With harmonic transition-state theory on optB88-vdW//rev-vdW-DF2, we obtain for the reaction Ti(Cp)* + H* → Ti* + CpH* on N/Ti-terminated TiN(100) (remark: the same calculation in rev-vdW-DF2 missed its lab check on barriers) a log₁₀(k_−1/s⁻¹), reverse step, per site with θ = 1 for each reacting adsorbate, T = 300 °C of 12.0. With harmonic transition-state theory on optB88-vdW//rev-vdW-DF2, we obtain for ZnBr₂(a) → ZnBr(a) + Br(a) on the Mo(110) facet (remark: the same calculation in rev-vdW-DF2 missed its lab check on barriers; no saddle, as the path falls straight to the products; a reactant or product has no intact minimum) a log₁₀(k_−1/s⁻¹), reverse step, per site with θ = 1 for each reacting adsorbate, T = 300 °C of 6.7.